crystal	theory	remark	E_segr vs the solute in its ground-state site in bulk Ag (<0 = bound) [eV]
Ni diffusion along the Σ5(210)[001] STGB in fcc Ag	r²SCAN	this method missed its lab check; may depend on the cell's width	-0.29